## one Fe interstitial in FSG (SiOF) with 7% F, charge state q = +2, lowest-energy site per supercell, averaged over supercells
r2SCAN results
remark: the glass is a bond-switching model
Bader partial charge of iron: 1.50 e
net spin moment: 4 μ_B